CaAu2 (011) surface [Imma, No. 74]; r2SCAN meta-GGA; work function: 3.77 eV
Ba5GeBr4 (110) surface [I4/m, No. 87]; r2SCAN meta-GGA; work function: 1.86 eV